Formula	Case	Method	Remark	log10 of the net turnover frequency in s⁻¹ at 150 °C, neglecting competing reactions	log10 of the net turnover frequency in s⁻¹ at 250 °C, neglecting competing reactions	log10 of the net turnover frequency in s⁻¹ at 350 °C, neglecting competing reactions
amorphous HfO2 with 6.7 × 10¹⁴ F atoms/cm²	reaction [C6H7N]* + HfCl4 → [C6H7N]·HfCl4 at a full inhibitor layer of aniline (bound by aniline → aniline*; 3.3 per nm²), 1.19 nm² cell, gas at 10 Pa	transition-state theory on rev-vdW-DF2//r²SCAN+rVV10	not checked against measurements; an unconfirmed saddle; one patch of a glass that a learned potential made; the slab has a lower form; with estimated vibrations	-3.4	-2.6	-2.3
a-SiO2 slab with 4.1 surface OH per nm²	reaction O-H* + RuCpEt(CO)2 → O-Ru(C5H5)(CO)2* + C2H6 (RuCpEt(CO)2 = dicarbonyl(cyclopentadienyl)(ethyl)ruthenium) at a full inhibitor layer of acetic acid (bound by AcOH + OH* → C2H3O2* + H2O; 3.4 per nm²), less one molecule per cell,, 1.45 nm² cell, gas at 10 Pa	transition-state theory on HSE06-D3(BJ)//r²SCAN+rVV10	not checked against measurements; one patch of a glass that a learned potential made; the slab has a lower form; with estimated vibrations	-11.9	-9.9	-8.5